Computed values

Q: What does r2SCAN meta-GGA give for Ca2Au4SnGe3 (space group P-4m2)?
A: The absorption of a small sphere in water (400 to 700 nm) is 20 μm²/μm³ and the absorption of a small sphere in water (700 to 1350 nm) is 6.5 μm²/μm³.

Q: What does r2SCAN+rVV10 give for monoclinic TaTiTe4 (space group P2/m, #10)?
A: The absorption of a small sphere in water (400 to 700 nm) is 14 μm²/μm³ and the absorption of a small sphere in water (700 to 1350 nm) is 8.8 μm²/μm³.

Q: What does r2SCAN meta-GGA give for tetragonal Pd5YLaGe2 (space group P4/mmm, #123)?
A: The absorption of a small sphere in water (400 to 700 nm) is 19 μm²/μm³ and the absorption of a small sphere in water (700 to 1350 nm) is 4.8 μm²/μm³.

Q: What does r2SCAN meta-GGA give for orthorhombic Sn3Ca2Sr5N2 (space group Cmmm, #65)?
A: The absorption of a small sphere in water (400 to 700 nm) is 14 μm²/μm³ and the absorption of a small sphere in water (700 to 1350 nm) is 4.2 μm²/μm³.